## one Y atom on free-standing monolayer 1H-WS2 with one W vacancy
RPBE on r2SCAN+rVV10 geometries results
remark: not checked against measurements; a trap on the path costs more to leave; leaving the opening costs more
out-of-plane migration barrier through the layer from the landing site: 0.21 eV

## single Ag atom on free-standing graphene with a six-atom vacancy (one ring removed) whose 6 edge atoms are each terminated by one H
rev-vdW-DF2 on r2SCAN+rVV10 geometries results
remark: not checked against measurements
out-of-plane migration barrier through the layer from the landing site: 1.32 eV

## single Ir atom on freestanding 1H-TaS2 monolayer with one S vacancy in the top S layer
r2SCAN+rVV10 on rev-vdW-DF2 geometries results
remark: not checked against measurements; from below, a trap on the path costs more to leave; noisy, as this method makes the sheet falsely magnetic
activation energy for passing through the sheet from above, starting from the landing site: 2.55 eV
through-sheet diffusion barrier from below, starting at the landing site: 1.27 eV

## free-standing monolayer h-BN with a four-atom hole (one N and its three neighbours) whose 6 rim atoms are O-substituted, plus one adsorbed K atom
RPBE on r2SCAN+rVV10 geometries results
remark: not checked against measurements; leaving the opening costs more
out-of-plane migration barrier through the layer from the landing site: 0.38 eV

## one V atom on free-standing pristine monolayer h-BN
r2SCAN+rVV10 results
remark: not checked against measurements; assumes that the spin changes freely
out-of-plane migration barrier through the layer from the landing site: 5.03 eV

## single Ag atom on freestanding GaSe monolayer with one Se vacancy in the top Se layer
r2SCAN+rVV10 results
remark: not checked against measurements; from below, a trap on the path costs more to leave
activation energy for passing through the sheet from above, starting from the landing site: 1.94 eV
through-sheet diffusion barrier from below, starting at the landing site: 0.68 eV

## Cu adatom on a free-standing 1T-TiS2 monolayer containing a single top-layer S vacancy
HSE06+rVV10 on r2SCAN+rVV10 geometries results
remark: not checked against measurements; assumes that the spin changes freely
activation energy for passing through the sheet from above, starting from the landing site: 1.05 eV
through-sheet diffusion barrier from below, starting at the landing site: 1.34 eV

## single Au atom on suspended 1H-MoS2 monolayer with a 21.8° 5-7 tilt grain boundary having S-S bonds
rev-vdW-DF2 on r2SCAN+rVV10 geometries results
remark: not checked against measurements; a trap on the path costs more to leave
out-of-plane migration barrier through the layer from the landing site: 0.63 eV

## one Au atom on unsupported monolayer h-BN with one missing N atom
rev-vdW-DF2 on r2SCAN+rVV10 geometries results
remark: not checked against measurements
activation energy for passing through the sheet from above, starting from the landing site: 3.62 eV
through-sheet diffusion barrier from below, starting at the landing site: 3.62 eV

## single-atom Zr on a suspended graphene monolayer with a 21.8° misorientation tilt grain boundary built from pentagons and heptagons
HSE06+rVV10 on r2SCAN+rVV10 geometries results
remark: not checked against measurements
out-of-plane migration barrier through the layer from the landing site: 5.74 eV

## Rh single atom + 2 V_S2 (adjacent columns) in free-standing 1H-MoS2 monolayer
HSE06+rVV10 on r2SCAN+rVV10 geometries results
remark: not checked against measurements; leaving the opening costs more
out-of-plane migration barrier through the layer from the landing site: 1.44 eV

## one Pt atom on free-standing monolayer 1T-SnS2 with two S vacancies, one in each face and as close as they can be
r2SCAN+rVV10 results
remark: not checked against measurements
out-of-plane migration barrier through the layer from the landing site: 1.88 eV

## Mn adatom on free-standing graphene with a divacancy
HSE06+rVV10 on r2SCAN+rVV10 geometries results
remark: not checked against measurements; leaving the opening costs more
out-of-plane migration barrier through the layer from the landing site: 0.23 eV

## one Fe atom on free-standing monolayer 1T-PtSe2 with one Se vacancy in the upper face
RPBE on r2SCAN+rVV10 geometries results
remark: not checked against measurements; an electronic state is unsure; from below, a trap on the path costs more to leave; assumes that the spin changes freely; leaving the opening costs more
activation energy for passing through the sheet from above, starting from the landing site: 1.45 eV
through-sheet diffusion barrier from below, starting at the landing site: 0.45 eV

## pristine free-standing hexagonal SiO2 bilayer with one S atom on it
rev-vdW-DF2 on r2SCAN+rVV10 geometries results
remark: r2SCAN+rVV10 missed the one such barrier measured; the atom probably desorbs more easily than it passes; partly strain, at r2SCAN+rVV10's lattice constant
sheet-crossing barrier Eb referenced to the landing site: 0.55 eV
barrier to pass through the sheet from its deepest site: 0.67 eV

## one rhodium atom on an unsupported, defect-free hexagonal bilayer of SiO2
r2SCAN+rVV10 results
remark: not checked against measurements
out-of-plane migration barrier through the layer from the landing site: 0.25 eV
permeation barrier across the sheet, referenced to the lowest-energy site: 0.31 eV

## one Zr atom on free-standing monolayer 1H-MoS2 with a vacancy of one Mo and all its six S neighbours
rev-vdW-DF2 on r2SCAN+rVV10 geometries results
remark: not checked against measurements; the saddle is unconfirmed; may not be converged; the empty opening is metastable; leaving the opening costs more
out-of-plane migration barrier through the layer from the landing site: 0.20 eV

## lone Mo adatom on a suspended 1H-MoS2 sheet, one layer thick, strained 4% in biaxial tension, with two nearest S vacancies on opposite surfaces
RPBE on r2SCAN+rVV10 geometries results
remark: not checked against measurements; assumes that the spin changes freely; leaving the opening costs more
out-of-plane migration barrier through the layer from the landing site: 1.27 eV
permeation barrier across the sheet, referenced to the lowest-energy site: 1.49 eV

## Ga (single atom) / free-standing pristine 1L 1T-HfSe2
RPBE on r2SCAN+rVV10 geometries results
remark: not checked against measurements; may not be converged
out-of-plane migration barrier through the layer from the landing site: 3.41 eV

## Ru (single atom) / free-standing pristine 1L 1H-MoSe2
RPBE on r2SCAN+rVV10 geometries results
remark: not checked against measurements
out-of-plane migration barrier through the layer from the landing site: 1.45 eV

## one Ti atom on free-standing intact monolayer h-BN under 2% biaxial tension
RPBE on r2SCAN+rVV10 geometries results
remark: not checked against measurements; assumes that the spin changes freely
out-of-plane migration barrier through the layer from the landing site: 4.58 eV

## one Co atom on unsupported monolayer h-BN with one missing B atom
r2SCAN+rVV10 results
remark: not checked against measurements; assumes that the spin changes freely; leaving the opening costs more
out-of-plane migration barrier through the layer from the landing site: 0.96 eV

## Cr (single atom) / free-standing pristine 1L 1H-WSe2
RPBE on r2SCAN+rVV10 geometries results
remark: not checked against measurements; assumes that the spin changes freely
out-of-plane migration barrier through the layer from the landing site: 2.28 eV

## one Ag atom on free-standing intact monolayer h-BN under 4% biaxial tension
rev-vdW-DF2 on r2SCAN+rVV10 geometries results
remark: not checked against measurements
out-of-plane migration barrier through the layer from the landing site: 7.69 eV

## W adatom on a free-standing h-BN monolayer with a 21.8° 5-7 grain boundary with B-B bonds
r2SCAN+rVV10 results
remark: not checked against measurements; assumes that the spin changes freely
activation energy for passing through the sheet from above, starting from the landing site: 1.65 eV
through-sheet diffusion barrier from below, starting at the landing site: 1.46 eV

## single Ti atom on unsupported single-vacancy (SV) graphene, one C removed and the 3 vacancy-edge atoms exchanged for N
rev-vdW-DF2 on r2SCAN+rVV10 geometries results
remark: not checked against measurements; leaving the opening costs more
out-of-plane migration barrier through the layer from the landing site: 2.15 eV

## Y adatom on a free-standing 1T-PtSe2 monolayer containing a single top-layer Se vacancy
HSE06+rVV10 on r2SCAN+rVV10 geometries results
remark: not checked against measurements; from below, a trap on the path costs more to leave; leaving the opening costs more
activation energy for passing through the sheet from above, starting from the landing site: 1.66 eV
through-sheet diffusion barrier from below, starting at the landing site: 0.36 eV

## single-atom Sc on a suspended graphene monolayer with a 21.8° misorientation tilt grain boundary built from pentagons and heptagons
r2SCAN+rVV10 results
remark: not checked against measurements
out-of-plane migration barrier through the layer from the landing site: 5.97 eV

## Mn (single atom) / free-standing pristine 1L 1H-WS2
rev-vdW-DF2 on r2SCAN+rVV10 geometries results
remark: not checked against measurements; assumes that the spin changes freely
out-of-plane migration barrier through the layer from the landing site: 1.93 eV

## one Al atom on free-standing monolayer 1H-MoTe2 with one Te vacancy in the upper face
RPBE on r2SCAN+rVV10 geometries results
remark: not checked against measurements
activation energy for passing through the sheet from above, starting from the landing site: 3.06 eV
through-sheet diffusion barrier from below, starting at the landing site: 1.26 eV

## Nb adatom on a free-standing 1H-TaS2 monolayer with a V_S2 column vacancy (top and bottom S of the same column missing)
rev-vdW-DF2 results
remark: not checked against measurements
out-of-plane migration barrier through the layer from the landing site: 2.57 eV

## one W atom on free-standing pristine monolayer 1T-HfS2
rev-vdW-DF2 on r2SCAN+rVV10 geometries results
remark: not checked against measurements
out-of-plane migration barrier through the layer from the landing site: 2.23 eV